Computed values

compound, case, functional, remark, activation energy of the vacancy hop relative to Zr's own (barrier difference less binding) [eV]
Zr-site Re in amorphous Ru₅₀Zr₅₀, average over sites, PBEsol on r2SCAN geometries, the same calculation in r2SCAN missed its lab check; a learned potential made the glass; only 1 site gave a value; sites were chosen for an easy hop of the host's atom, 0.53
Zr-site Sn in amorphous Ni₅₀Zr₅₀, average over sites, r²SCAN, this method missed its lab check; a learned potential made the glass; only 2 sites gave a value; sites were chosen for an easy hop of the host's atom, 0.13
Zr-site Hf in amorphous Ni₅₀Zr₅₀, average over sites, r²SCAN, this method missed its lab check; a learned potential made the glass; only 2 sites gave a value; sites were chosen for an easy hop of the host's atom, 0.11
Zr-site Pt in amorphous Ru₅₀Zr₅₀, average over sites, PBEsol on r2SCAN geometries, the same calculation in r2SCAN missed its lab check; a learned potential made the glass; some hops end in hardly any well; only 1 site gave a value; sites were chosen for an easy hop of the host's atom, 0.10
Zr-site Na in amorphous Zr₄₁Si₁₁N₄₈, average over sites, PBEsol on r2SCAN geometries, not checked against measurements; a learned potential made the glass; other atoms move most in some hops; some hops don't start from their lowest state; some hops differ from the host atom's; sites were chosen for an easy hop of the host's atom, -1.31